Calculated properties

Ta₃Mo₂ [I4/mmm] was studied in HISS, where its density of states within about 0.2 eV of the Fermi level equals 0.792 states/eV per atom.

Within HISS, SrMgAg [P4/nmm] (on the lattice of SrMgZn) is found to have a density of states within about 0.2 eV of the Fermi level of 0.644 states/eV per atom.